Calculated properties

[HSE06 on r²SCAN geometries] non-crystalline InGaZnO4, O atom (bonded to 1 In, 1 Ga and 1 Zn; 3.24 Å from the defect) at an O vacancy (charge +2; the missing O was bonded to 1 In and 2 Zn; nearest metals In at 2.2 Å, Zn at 2.4 Å, Zn at 2.5 Å, Ga at 2.7 Å and Ga at 2.8 Å) (remark: such values missed their lab check; a learned potential made the glass): ¹⁷O quadrupolar coupling constant C_Q = 5.11 MHz
[HSE06 on r²SCAN geometries] amorphous phase of In-Ga-Zn-O with 2:2:1 cation stoichiometry, O atom (bonded to 3 Ga; 3.56 Å from the defect) at interstitial H (charge +1; as a hydroxyl; nearest metals Ga at 2.3 Å, Zn at 2.6 Å, Ga at 2.9 Å, In at 3.1 Å and Ga at 3.2 Å) (remark: such values missed their lab check; a learned potential made the glass; includes a lasting rearrangement of the glass): ¹⁷O quadrupolar coupling constant C_Q = 6.04 MHz
[DFT-r2SCAN] amorphous phase of In-Ga-Zn-O with 4:2:3 cation stoichiometry, O atom (bonded to 2 In and 1 Ga at 1.86 to 2.19 Å), melt-quench model no. 6, without defects (remark: such values missed their lab check; a learned potential made the glass): ¹⁷O quadrupolar coupling constant C_Q = 4.15 MHz, electric-field-gradient (EFG) asymmetry η = 0.34
[HSE06 on r²SCAN geometries] non-crystalline Ga2O3, O atom (bonded to 3 Ga; 3.72 Å from the defect) at interstitial H (charge +1; as a hydroxyl; nearest metals Ga at 2.5 Å, Ga at 2.7 Å, Ga at 2.8 Å, Ga at 2.8 Å and Ga at 2.8 Å) (remark: such values missed their lab check; a learned potential made the glass): ¹⁷O quadrupolar coupling constant C_Q = 3.57 MHz
[DFT-r2SCAN] amorphous phase of In-Ga-Zn-O with 2:3:1 cation stoichiometry, O atom (bonded to 1 In and 2 Ga; 2.83 Å from the defect) at an O vacancy (charge 0; the missing O was bonded to 1 In and 2 Ga; nearest metals Ga at 1.5 Å, Ga at 1.5 Å, In at 2.3 Å, Ga at 2.7 Å and Ga at 3.5 Å) (remark: such values missed their lab check; a learned potential made the glass; the sign means little, as η is near 1): ¹⁷O quadrupolar coupling constant C_Q = 3.72 MHz, electric-field-gradient (EFG) asymmetry η = 1
[LAK on r²SCAN geometries] amorphous phase of In-Ga-Zn-O with 2:1:1 cation stoichiometry, O atom (bonded to 1 In, 1 Ga and 2 Zn; 2.96 Å from the defect) at interstitial H (charge -1; as H on metal; nearest metals Zn at 1.7 Å, Zn at 1.7 Å, In at 2.5 Å, Ga at 3.0 Å and Zn at 3.2 Å) (remark: such values missed their lab check; a learned potential made the glass; usually not the lowest form at this charge): ¹⁷O quadrupolar coupling constant C_Q = 3.16 MHz
[HSE06 on r²SCAN geometries] a-GaZnO (Ga:Zn = 1:1), O atom (bonded to 2 Ga and 1 Zn; 3.69 Å from the defect) at interstitial H (charge -1; as H on metal; nearest metals Zn at 1.6 Å, Ga at 2.2 Å, Ga at 2.4 Å, Ga at 2.9 Å and Ga at 3.0 Å) (remark: such values missed their lab check; a learned potential made the glass; usually not the lowest form at this charge): ¹⁷O quadrupolar coupling constant C_Q = 5.27 MHz
[HSE06 on r²SCAN geometries] amorphous phase of In-Ga-Zn-O with 2:1:2 cation stoichiometry, O atom (bonded to 2 In and 1 Ga at 1.82 to 2.11 Å), melt-quench model no. 2, without defects (remark: such values missed their lab check; a learned potential made the glass): ¹⁷O quadrupolar coupling constant C_Q = 5.24 MHz